Computed values

Task: estimate the r²SCAN+D3(BJ) result for AsSb₃Se₂Te₄ (space group R3m) (remark: doubtful: the gap is so narrow that the bands may be inverted).
Answer: effective mass of electrons 0.22 m_e

Task: estimate the mBJ result for BeZn₃S₄ (space group P4̄3m).
Answer: effective mass of electrons 0.30 m_e

Task: estimate the PBEsol result for RbNaMg₂P₂ (space group P4mm).
Answer: effective mass of electrons 0.19 m_e

Q: What does SOGGA11 give for Sr₄PbSe₅ (space group I4/m)?
A: The effective mass of electrons is 0.41 m_e.

Q: What does r2SCAN give for SnGe₂Si₆C (space group Cm)?
A: The effective mass of electrons is 0.28 m_e.

Task: estimate the LDA result for TaCoSi (space group F4̄3m).
Answer: effective mass of electrons 1.48 m_e

Q: What does r²SCAN+rVV10+SOC give for K₂BaSrI₆ (space group C2/m)?
A: The effective mass of electrons is 0.75 m_e.

Q: What does r²SCAN+rVV10 give for Pb₄GeS₄Se (space group R3m)?
A: The effective mass of electrons is 0.17 m_e.